Q: What does r2SCAN give for monoclinic Au6ZrMg (C2/m, #12)?
A: The unscreened plasma energy of free electrons is 4.25 eV, the least unscreened plasma energy over polarisations is 3.59 eV, the plasmonic quality −ε1/ε2 at 633 nm is 0.19, the sunlight absorbed by an opaque piece is 38 %, the daylight through a 10 nm film is 21 % and the width of hyperbolic range is 0.00 eV.

Task: estimate the r2SCAN result for cubic GaRuCrV (F-43m, #216).
Answer: unscreened plasma energy of free electrons 3.36 eV, lowest plasmon 19.39 eV, sunlight absorbed by an opaque piece 48 %, daylight through a 10 nm film 18 % and mean interband ε2 from 800 to 2500 nm 18

Task: estimate the r2SCAN result for orthorhombic Ga4AuY (Cmcm, #63).
Answer: unscreened plasma energy of free electrons 4.76 eV, least unscreened plasma energy over polarisations 4.24 eV, lowest plasmon 13.48 eV, plasmonic quality −ε1/ε2 at 633 nm 0.27, sunlight absorbed by an opaque piece 31 % and daylight through a 10 nm film 15 %

Task: estimate the r2SCAN+rVV10 result for monoclinic ZnIrSr6 (C2/m, #12).
Answer: unscreened plasma energy of free electrons 2.47 eV, least unscreened plasma energy over polarisations 2.36 eV, lowest plasmon 4.78 eV, width of clear window above plasmon 0.00 eV, plasmonic quality −ε1/ε2 at 633 nm 0.78 and sunlight absorbed by an opaque piece 40 %

Q: What does r2SCAN give for monoclinic Y4GeAs2Se (P2/m, #10)?
A: The unscreened plasma energy of free electrons is 1.98 eV, the least unscreened plasma energy over polarisations is 1.77 eV, the lowest plasmon is 16.23 eV, the sunlight absorbed by an opaque piece is 63 %, the daylight through a 10 nm film is 42 % and the width of hyperbolic range is 0.00 eV.

Task: estimate the r2SCAN result for cubic PtIrSr6Ba2 (Fm-3m, #225).
Answer: unscreened plasma energy of free electrons 2.58 eV, lowest plasmon 5.58 eV, plasmonic quality −ε1/ε2 at 633 nm 0.00, sunlight absorbed by an opaque piece 49 %, daylight through a 10 nm film 36 % and mean interband ε2 from 800 to 2500 nm 21

Task: estimate the r2SCAN result for rhombohedral Ga2Ni7Ca3 (R-3m, #166).
Answer: unscreened plasma energy of free electrons 2.98 eV, least unscreened plasma energy over polarisations 2.36 eV, lowest plasmon 9.74 eV, plasmonic quality −ε1/ε2 at 633 nm 0.56, sunlight absorbed by an opaque piece 37 % and daylight through a 10 nm film 33 %

Q: What does r2SCAN+rVV10 give for orthorhombic ZrSc4Sb5 (Immm, #71)?
A: The unscreened plasma energy of free electrons is 3.01 eV, the least unscreened plasma energy over polarisations is 2.38 eV, the lowest plasmon is 15.91 eV, the sunlight absorbed by an opaque piece is 55 %, the daylight through a 10 nm film is 28 % and the width of hyperbolic range is 0.00 eV.

Q: What does r2SCAN+rVV10 give for monoclinic TiInPdTe3 (P21/m, #11)?
A: The unscreened plasma energy of free electrons is 2.05 eV, the least unscreened plasma energy over polarisations is 1.00 eV, the lowest plasmon is 15.67 eV, the sunlight absorbed by an opaque piece is 52 %, the daylight through a 10 nm film is 25 % and the width of hyperbolic range is 0.20 eV.

Task: estimate the r2SCAN result for orthorhombic Al5Au2Sr (Immm, #71).
Answer: unscreened plasma energy of free electrons 4.93 eV, least unscreened plasma energy over polarisations 4.36 eV, lowest plasmon 14.27 eV, sunlight absorbed by an opaque piece 41 %, daylight through a 10 nm film 14 % and width of hyperbolic range 0.00 eV

Q: What does r2SCAN give for Y4GaAl12 (Im-3m)?
A: The unscreened plasma energy of free electrons is 4.22 eV, the lowest plasmon is 14.52 eV, the plasmonic quality −ε1/ε2 at 633 nm is 0.47, the sunlight absorbed by an opaque piece is 31 %, the daylight through a 10 nm film is 15 % and the mean interband ε2 from 800 to 2500 nm is 54.

Task: estimate the r2SCAN result for tetragonal Sn3InPd12 (P4/mmm, #123).
Answer: unscreened plasma energy of free electrons 3.26 eV, least unscreened plasma energy over polarisations 2.87 eV, plasmonic quality −ε1/ε2 at 633 nm 0.34, sunlight absorbed by an opaque piece 36 %, daylight through a 10 nm film 16 % and width of hyperbolic range 0.00 eV